Calculated properties

r2SCAN meta-GGA gives Ni5Sn7 (#107) a calculated band gap including spin-orbit coupling of 0.00 eV. r2SCAN+rVV10 gives K2HgSnSb2 (P3m1) an E_form of -0.39 eV atom⁻¹. r2SCAN meta-GGA gives TlV5S8 (#8) a band-gap shift per unit pressure of -7.1 meV/GPa, a calculated bandgap volume deformation potential α_V of 0.46 eV, a calculated direct-gap volume deformation potential a_V of -0.30 eV, a volume dependence of the magnetic moment, ∂ln m/∂ln V of 0.47 and a bulk modulus under hydrostatic loading of 65.1 GPa. r2SCAN meta-GGA predicts that CaPtSn (#189) has a maximum ρλ over the transport axes of 23.3 ×10⁻¹⁶ Ω m².